- w-AlN, Pd_{Al}, neutral defect with 3 unpaired electrons: DFT (PBEsol) distance from Pd to N (the 3 nearest N) 2.07 Å, stretching force constant between Pd and N (the 3 nearest N) 6.9 eV/Å², distance from Pd to N (the 4th nearest N) 2.09 Å, stretching force constant between Pd and N (the 4th nearest N) 6.1 eV/Å²
- GaN(0001)–Al2O3 interface structure, N atom (bonded to 1 H at 1.02 Å and 3 Ga at 1.95 Å; 1.1 Å into the GaN from the interface at the N face (000-1) of GaN) in a stack: PBEsol ΔSCF on HSE06 geometries (remark: atoms' shifts narrowly missed their lab check; one small model of the interface; the glass has partly ordered) core-level N 1s binding-energy shift (relative to the mean line inside the GaN) 0.82 eV, initial-state part of the N 1s shift (relative to the mean line inside the GaN) 0.28 eV, final-state (screening) part of the N 1s shift (relative to the mean line inside the GaN) 0.54 eV